Computed values

Crystal	Space group	Case	Method	Remark	Result
Mg6Bi2PN	Fm-3m	(110) surface, ending in 2 Mg over Mg2Bi2PN	r²SCAN	-	shift of the outer Mg atoms toward the vacuum, relative to the slab midplane -0.42 Å
BiInS<sub>3</sub>	No. 62	vacant Bi site, under the most favorable growth conditions for the defect	r²SCAN+rVV10 with HSE06 band edges	further charges may be stable	defect formation energy ΔH<sub>D</sub>,q (q = +3, E<sub>F</sub> = E<sub>V</sub>) -0.57 eV; defect formation energy ΔH<sub>D</sub>,q (q = +2, E<sub>F</sub> = E<sub>V</sub>) 0.17 eV; defect formation energy ΔH<sub>D</sub>,q (q = +1, E<sub>F</sub> = E<sub>V</sub>) 0.49 eV; defect formation energy ΔH<sub>D</sub>,q (q = 0, E<sub>F</sub> = E<sub>V</sub>) 2.21 eV; defect formation energy ΔH<sub>D</sub>,q (q = -1, E<sub>F</sub> = E<sub>V</sub>) 3.11 eV; defect formation energy ΔH<sub>D</sub>,q (q = -2, E<sub>F</sub> = E<sub>V</sub>) 4.69 eV
tetragonal PbTiO3	P4mm	N on O's site, site 2c at 0.5 0 0.35	HSE	-	transition level ε(3+/2+) measured from the VBM 0.34 eV; transition level ε(3+/2+) measured down from the CBM 2.78 eV
BaSi2O2N2	Pbcn	F on O's site	HSE	-	transition level ε(+/-) measured from the VBM 4.29 eV; transition level ε(+/-) measured down from the CBM 0.15 eV